Simulation summary

PBE gives a NaAgClBr(11-20) slab in R3m (6.2 Å thick layer) an E_vac − E_VBM of 5.54 eV. PBE predicts that a TaSiC2(11-20) slab in R3m (6.4 Å thick layer) has a calculated direct band gap of 0.415 eV. LDA+U predicts that a sheet of V2O2ClBr in Pmm2 (2 layers) (remark: doubtful) has a conduction band minimum below the vacuum level of 4.98 eV. PBEsol gives Hg substituting for In (site 2 of 3) in In3Al2As5 in R3m (1 in 12) (remark: doubtful: the moment doesn't fit the electron count, so bands are partly filled on this k-mesh) a total spin magnetic moment of the cell of 0.553 μ_B and a largest local magnetic moment (spin contribution) of 0.059 μ_B. PBE gives a SrCaSi(100) slab in Pnma (8.1 Å thick layer) a conduction band minimum below the vacuum level of 2.04 eV. PBE predicts that a HfSiC2(11-20) slab in P63mc (8.3 Å thick layer) has an E_surf of 1.23 J m⁻². PBEsol predicts that a neutral Al-on-Pd antisite (next to 6 Al, 2 Pd and 4 Sc) in Sc2Pd3Al3 in P-4m2 (32-atom cell) has a DOS near EF (about ±0.4 eV) of 0.658 states/eV per atom. PBE gives ordered In0.5Al0.5P0.5Sb0.125As0.375 in R3m an average volume per atom of 25.7 Å^3/atom. PBE predicts that the (110) surface of θ-Al2O3 in C2/m (5.7 Å film) has a conduction band minimum below the vacuum level of 3.24 eV. In experiments on Al2O3 (amorphous), the electron affinity is 3 eV. PBE predicts that a neutral Ti vacancy in ZrTi3N4 in Pm-3m (32-atom cell) has a DOS near EF (about ±0.4 eV) of 0.413 states/eV per atom. PBEsol gives a N_i^0 center in AlB2-type ZrB2 (24 atoms per supercell) a DOS near EF (about ±0.4 eV) of 0.171 states/eV per atom. r²SCAN+rVV10 predicts that a neutral Te vacancy (site 3 of 3) in Sb2Te3 in Pnma (40-atom cell, Te-rich) (remark: doubtful: it includes the strain energy of another functional's geometry) has an E_f of 1.30 eV.